Simulation summary

r2SCAN ΔSCF on r2SCAN+rVV10 geometries run on pristine molybdenum (110) substrate, surface Mo atom (bonded to 10 Mo, and to Zn of the adsorbate; level with the adsorbate-free surface's top heavy atom; one of 3 alike) beside intact adsorbed ZnEt2, coverage 0.89 per nm² (remark: its lab check passed, but had no case like this; at best metastable, as a reacted form is lower) finished: EB(Mo 3d5/2) (EF = 0, calibrated to one experimental line) = 227.70 eV, ΔBE(Mo 3d5/2) vs. the substrate peak = -0.20 eV, ΔBE_initial(Mo 3d5/2) vs. substrate peak = -0.08 eV, ΔBE_final(Mo 3d5/2) vs. substrate peak = -0.12 eV